[PET-OMat-S (machine-learned potential)] monoclinic Sn2Pb2Ga in P2/c: lowest zone-centre optic mode frequency (negative when imaginary) = 20.59 cm-1
[r2SCAN+D3(BJ)] rhombohedral Cd2I3Cl in R-3m, nanosheet, 1L: calculated E_g (direct) = 2.704 eV
[vdW-DF-cx] BaSrO2 in P4/mmm, Cs substituting for Ba, 1 in 8 (remark: doubtful): net μ_spin per cell = 1 μ_B
[PBEsol] RuNiAl2, (110) film, about 10 Å thick, with Si for the outermost Al: electron work function = 4.98 eV
[vdW-DF2] AlFeP2S6, sheet (remark: doubtful: the cell and its end members may not have kept one structure): mixing energy relative to isostructural FePS3 and AlPS3 sheets = -23.34 meV/atom
[MACE-MPA-0 (machine-learned potential)] cubic Rh4ZnMgO8 in F-43m: compression modulus = 161 GPa
[LDA] α-AgF2 in Pbca: density of electronic states g(E) within roughly 0.4 eV on either side of the Fermi level = 0.550 states/eV per atom
[PBE] monoclinic Re2W5 in C2/m: density of electronic states g(E) within roughly 0.2 eV on either side of the Fermi level = 0.727 states/eV per atom
[PBE+D3(BJ)] trigonal Ga8Se7S in P3m1, neutral point defect V_Se (site 3 of 7), calculated in a cell of 48 atoms: mean radial displacement of the defect's first coordination shell (positive outward) = -0.388 Å, greatest distance moved by any host atom = 0.389 Å
[PBE+D3(BJ)] tetragonal InKTe2 in I4/mcm: enthalpy of formation = -0.73 eV/atom
[PBE+D3] In4AlGaSe6, sheet (remark: doubtful: it includes the strain energy of another functional's geometry): enthalpy of formation = -0.52 eV/atom
[LDA] (10-10) trigonal TlKCl2 surface in P-3m1, 11.2 Å thick: calculated energy gap = 3.44 eV
[HSE06@PBE] orthorhombic BiPO4 (bismuth phosphate) in Cmcm, (001) surface plane, 10.8 Å thick: IP = 8.36 eV
[r2SCAN] orthorhombic AlGaAsP in I2_12_12_1: maximum zone-centre phonon frequency ω_max of the modelled cell = 432.3 cm-1, mixing energy relative to GaAlP2 and GaAlAs2 in the P-4m2 structure = 3.285 meV/atom
[PBE] cubic Co (cobalt) in Fm-3m, (111) surface plane, 22.1 Å thick: electron work function = 5.09 eV; vs measured: Co (fcc, Fm-3m): work function 5 eV
[PBE] Zr2MoWTe16 in I422 (remark: doubtful: it includes the strain energy of another functional's geometry): mixing energy relative to ZrWTe8 and ZrMoTe8 in the P422 structure = -0.350 meV/atom